Computed values

H2O(ads) → OH(ads) + H(ads) on RhAl(110) with mixed Al/Rh termination
functional: rev-vdW-DF2
remark: this method missed its lab check
reaction barrier measured from the adsorbed reactant: 0.52 eV
apparent activation barrier, referenced to the gas-phase reactant: -0.02 eV